{"compound": "clean α-Al2O3(0001)", "system": "F atom (in F4W; bonded to W, and to Al of the surface) of reacted WF6 (split into F4W (on Al and O) and 2 × F (on Al)), areal coverage of 0.73 per square nanometer", "method": "r2SCAN on r2SCAN+rVV10 geometries", "remark": "other products may be lower", "initial-state Bader charge of F (no core hole) [e]": -0.78, "final-state Bader charge of F, including the core-hole charge [e]": -0.02, "ΔN_Bader of the adsorbate (core-hole state minus ground state, overestimates charge transfer)": 0.25}
{"compound": "iridium", "space_group": "Fm-3m, No. 225", "system": "F–vacancy complex, F in 9-fold Ir coordination", "method": "r2SCAN meta-GGA", "Bader charge on F [e]": -0.64, "F Bader volume [Å³]": 8.7}
{"compound": "amorphous HfO2 surface with OH at an areal density of 6.7 nm⁻²", "system": "F atom (bonded to Xe; accepting an H bond from O) of intact adsorbed XeF2, areal coverage of 0.84 per square nanometer", "method": "r2SCAN on r2SCAN+rVV10 geometries", "remark": "one small patch, and a learned potential made the glass; at best metastable, as a reacted form is lower", "initial-state Bader charge of F (no core hole) [e]": -0.59}
{"compound": "germanium", "system": "complex formed by substitutional C and an interstitial F atom, at the measured lattice, charge +1, atom: F with 2 Ge at 1.88 to 1.94 Å, part of the defect", "method": "r2SCAN meta-GGA", "ground-state partial charge on fluorine from Bader analysis [e]": -0.76}
{"compound": "titanium disilicide", "space_group": "Cmcm, No. 63", "system": "interstitial F atom, most favorable position, F surrounded by 1 Si and 2 Ti atoms", "method": "r2SCAN meta-GGA", "Bader charge on F [e]": -0.98, "F Bader volume [Å³]": 8.6}
{"compound": "bare TiN(100)", "system": "F atom (in F2S, which has no bond to the surface; bonded to S; one of 2 alike) of reacted SF6 (split into F2S (with no bond to the surface) and 4 × F (on Ti)), coverage 0.86 per nm²", "method": "r2SCAN on r2SCAN+rVV10 geometries", "remark": "other products may be lower; a charge-transfer final state, so the main line may lie higher", "final-state Bader charge of F, including the core-hole charge [e]": -0.01, "ΔN_Bader of the adsorbate (core-hole state minus ground state, overestimates charge transfer)": 0.78}
{"compound": "Al3Sc", "space_group": "Pm-3m", "system": "F migration by the interstitial mechanism, at the highest saddle for diffusion in three dimensions, F next to 3 Al and 2 Sc", "method": "r2SCAN meta-GGA", "Bader charge on F [e]": -1.08, "F Bader volume [Å³]": 10.4}
{"compound": "adsorbate-free Mo(110)", "system": "F atom (in F5W; bonded to W) of the adsorbed product of the step WF6 → WF5* + F*, areal coverage of 0.89 per square nanometer", "method": "r2SCAN on r2SCAN+rVV10 geometries", "remark": "the product may have lower forms; a charge-transfer final state, so the main line may lie higher", "final-state Bader charge of F, including the core-hole charge [e]": 0.02, "ΔN_Bader of the adsorbate (core-hole state minus ground state, overestimates charge transfer)": 0.87}
{"compound": "sinoite (disilicon dinitride oxide)", "system": "complex formed by F on the O site and P on the Si site, charge 0, atom: F with 1 Si at 1.59 Å, part of the defect", "method": "r2SCAN meta-GGA", "ground-state partial charge on fluorine from Bader analysis [e]": -0.86}
{"compound": "(101) surface of α-cristobalite SiO2 with a single-silanol density of 4.9 nm⁻²", "system": "F atom (bonded to Si of the surface) of reacted GeF4 (split into F3GeHO (with OH from the slab, with no bond to the surface) and F (on Si)), areal coverage of 0.61 per square nanometer", "method": "r2SCAN on r2SCAN+rVV10 geometries", "remark": "other products may be lower", "initial-state Bader charge of F (no core hole) [e]": -0.85, "final-state Bader charge of F, including the core-hole charge [e]": -0.02, "ΔN_Bader of the adsorbate (core-hole state minus ground state, overestimates charge transfer)": 0.16}
{"compound": "clean Si-Co-Si trilayer-terminated CoSi2(111)", "system": "F atom (bonded to Si of the surface) of reacted SiF4 (split into F3Si (on Co) and F (on Si)), areal coverage of 0.91 per square nanometer", "method": "r2SCAN on r2SCAN+rVV10 geometries", "remark": "other products may be lower", "initial-state Bader charge of F (no core hole) [e]": -0.85, "final-state Bader charge of F, including the core-hole charge [e]": -0.08, "ΔN_Bader of the adsorbate (core-hole state minus ground state, overestimates charge transfer)": 0.30}
{"compound": "adsorbate-free Ru(0001)", "system": "F atom (in F4W; bonded to W, and to Ru of the surface; one of 2 alike) of the adsorbed product of the step WF5* → WF4* + F* (earlier: WF6 dissociates at its bond to F), areal coverage of 0.99 per square nanometer", "method": "r2SCAN on r2SCAN+rVV10 geometries", "remark": "the product may have lower forms", "initial-state Bader charge of F (no core hole) [e]": -0.67, "final-state Bader charge of F, including the core-hole charge [e]": -0.03, "ΔN_Bader of the adsorbate (core-hole state minus ground state, overestimates charge transfer)": 0.66, "initial-state ΔBE(F 1s) range across like atoms (max − min) [eV]": 0.07}
{"compound": "amorphous HfO2 between TiN(001) electrodes with 5.2 more O per nm²", "system": "added F atom (bonded to 5 Ti at 2.17 to 2.38 Å; 2.3 Å into the electrode from the electrode's outer plane) at interstitial F (2.3 Å into the electrode from the electrode's outer plane) in a stack", "method": "r2SCAN meta-GGA", "remark": "one small model of the interface; the stack has a lower, rebuilt form; includes a wider rearrangement of the stack; atoms move off their sites; a lower structure may be missing", "ground-state atoms-in-molecules (AIM) charge on F [e]": -0.88}
{"compound": "Al3 Ru2", "space_group": "I4/mmm, No. 139", "system": "interstitial F atom, most favorable position, F surrounded by 3 Al and 1 Ru atoms", "method": "r2SCAN meta-GGA", "Bader charge on F [e]": -1.05, "F Bader volume [Å³]": 9.4}
{"compound": "single F atom inserted into amorphous WN", "system": "in one cell, at the highest saddle of the easiest endless path, with nearby atoms W 2.05, N 2.26, N 2.30, W 2.40, W 2.45 Å away", "method": "r2SCAN meta-GGA", "remark": "a learned potential made the glass", "Bader charge on F [e]": -0.75, "approximate V̄_F per atom [Å³]": 5.6, "largest shift in a host atom's position (one nitrogen atom) [Å]": 1.33}
{"compound": "HZO", "space_group": "Pc, No. 7", "system": "complex formed by F on the O site and Ga on the Hf site, polar orthorhombic phase, Hf and Zr in alternate (001) planes, charge 0, on the O site with 2 Hf at 2.04 to 2.13 Å and 1 Zr at 2.17 Å, atom: F with 1 Hf at 2.07 Å, 1 Zr at 2.21 Å, 1 Ga at 2.42 Å and 3 O at 2.47 to 2.66 Å, part of the defect", "method": "r2SCAN meta-GGA", "ground-state partial charge on fluorine from Bader analysis [e]": -0.80}
{"compound": "(3NH2 + NH3)/AlN(0001) with one adsorbate on each top-layer Al", "system": "F atom (bonded to Al of the surface; accepting 2 H bonds from N) of reacted HF (split into F (on Al) and H (on N)), areal coverage of 1.00 per square nanometer", "method": "r2SCAN on r2SCAN+rVV10 geometries", "remark": "the slab has an unscreened polarization field; other products may be lower", "initial-state Bader charge of F (no core hole) [e]": -0.88, "final-state Bader charge of F, including the core-hole charge [e]": -0.04, "ΔN_Bader of the adsorbate (core-hole state minus ground state, overestimates charge transfer)": 0.16}
{"compound": "adsorbate-free W(110)", "system": "F atom (bonded to 2 W of the surface) of reacted ClF3 (split into Cl (on W) and 3 × F (on W)), areal coverage of 0.88 per square nanometer", "method": "r2SCAN on r2SCAN+rVV10 geometries", "remark": "other products may be lower", "initial-state Bader charge of F (no core hole) [e]": -0.73, "final-state Bader charge of F, including the core-hole charge [e]": -0.06, "ΔN_Bader of the adsorbate (core-hole state minus ground state, overestimates charge transfer)": 0.36}
{"compound": "adsorbate-free Co(0001)", "system": "F atom (bonded to 3 Co of the surface) of reacted MoF6 (split into F5Mo (on Co) and F (on Co)), areal coverage of 1.19 per square nanometer", "method": "r2SCAN on r2SCAN+rVV10 geometries", "remark": "other products may be lower", "initial-state Bader charge of F (no core hole) [e]": -0.69, "final-state Bader charge of F, including the core-hole charge [e]": -0.06, "ΔN_Bader of the adsorbate (core-hole state minus ground state, overestimates charge transfer)": 0.52}
{"compound": "clean (110)-oriented RuAl surface", "system": "F atom (bonded to Al and Ru of the surface) of reacted SF4 (split into FS (on Ru), F (on Al) and 2 × F (on Al and Ru)), areal coverage of 1.00 per square nanometer", "method": "r2SCAN on r2SCAN+rVV10 geometries", "remark": "other products may be lower", "initial-state Bader charge of F (no core hole) [e]": -0.82, "final-state Bader charge of F, including the core-hole charge [e]": -0.10, "ΔN_Bader of the adsorbate (core-hole state minus ground state, overestimates charge transfer)": 0.40}
{"compound": "single F atom inserted into amorphous Ta4N5", "system": "in one cell, at the highest saddle of the easiest endless path, with nearby atoms Ta 2.00, Ta 2.15, N 2.16, N 2.21 Å away", "method": "r2SCAN meta-GGA", "remark": "a learned potential made the glass", "Bader charge on F [e]": -0.76, "approximate V̄_F per atom [Å³]": 7.3, "largest shift in a host atom's position (one nitrogen atom) [Å]": 0.59}
{"compound": "Si(100)-(2×1) with two F atoms per dimer, one at each end", "system": "surface F atom (bonded to Si, and to Al of the adsorbate; level with the adsorbate-free surface's top heavy atom) beside reacted AlCl3 (split into AlCl2F (with F from the slab, on F) and Cl (on Si)), areal coverage of 0.85 per square nanometer", "method": "r2SCAN on r2SCAN+rVV10 geometries", "remark": "other products may be lower", "initial-state Bader charge of F (no core hole) [e]": -0.90, "final-state Bader charge of F, including the core-hole charge [e]": -0.11}
{"compound": "bare amorphous InGaZnO4", "system": "F atom (bonded to Mo; one of 4 alike) of intact adsorbed MoF6, coverage 0.86 per nm²", "method": "r2SCAN on r2SCAN+rVV10 geometries", "remark": "one small patch, and a learned potential made the glass; partly dissociated, with a bond stretched by over 18%; a bond of the surface opens; less sure, as electrons probably drifted into a level that the hole pulls down", "final-state Bader charge of F, including the core-hole charge [e]": 0.06, "ΔN_Bader of the adsorbate (core-hole state minus ground state, overestimates charge transfer)": 0.40}
{"compound": "bare NiSi(010), in the setting Pnma, whose b is the shortest axis", "system": "F atom (bonded to Si of the surface) of reacted CF3 (split into CF2 (on Si) and F (on Si)), coverage 0.89 per nm²", "method": "r2SCAN on r2SCAN+rVV10 geometries", "remark": "the thin slab distorts; the surface is metastable, as it has a lower form; other products may be lower", "initial-state Bader charge of F (no core hole) [e]": -0.87, "final-state Bader charge of F, including the core-hole charge [e]": -0.09, "ΔN_Bader of the adsorbate (core-hole state minus ground state, overestimates charge transfer)": 0.27}